With HSE, we obtain for Al₃GaSb₃As [Amm2] (remark: doubtful: it includes the strain energy of another functional's geometry) an energy of mixing from GaAl3As4 and GaAl3Sb4 in the Amm2 structure of 37.34 meV/atom.